ωB97M-V//ωB97X-D3(BJ) gives the electron-induced loss of a singly charged oxygen cation from gas-phase SbO(OH)2 leaving neutral Sb(OH)2 and 2 free electrons (remark: not checked against measurements) a thermochemical threshold E_th(0 K) of 17.02 eV.
rev-vdW-DF2 gives Mo(CO)3 on the (110) surface of molybdenum precovered with 11.4 oxygen atoms per nm² (1.75 nm² cell) (remark: this method missed its lab check on clean surfaces; the layer rearranges into a higher form than its reference, and a lower one may exist; the layer has a lower arrangement that the search missed) a ΔE_form (ref. Mo(s), CH4(g), H2O(g), H2(g)) of 5.32 eV.
ωB97X-D3(BJ) predicts that gaseous IrH2Cl2 (name: dichlorodihydridoiridium) has an Ir–H distance (center to ligand) of 1.522 angstrom, an Ir–Cl distance (center to ligand) of 2.223 angstrom, a θ_Cl-Ir-Cl of 171 deg, an angle subtended at Ir by Cl and H of 93 deg and a θ_H-Ir-H of 76 deg.
B2GP-PLYP-D3(BJ)//ωB97X-D3(BJ) gives dissociative ionization of gas-phase BO2 by electron impact to give BO⁺ + O + 2e⁻ (remark: not checked against measurements) a thermochemical threshold E_th(0 K) of 18.46 eV.